Simulation summary

RuNiGaSi [Pmmm, No. 47] / r2SCAN / volume: 12.3 A^3/atom
K3P [P63/mmc], +3.6% biaxial strain in the (0001) plane, other dimensions held / r2SCAN / average nearest-neighbor distance ⟨d<sub>NN</sub>⟩: 3.321 Å / min. K–1NN distance: 3.297 Å / longest K–neighbour distance in the first coordination sphere: 3.807 Å
ZrGe<sub>5</sub>N<sub>8</sub> [R-3m, No. 166] / PBEsol / min. optical phonon freq. at Γ (imag. as negative): 77.71 cm⁻¹
Pb<sub>3</sub>CdSnS<sub>5</sub> [R3m, No. 160] / SCAN / calculated band gap E<sub>g</sub>: 0.60 eV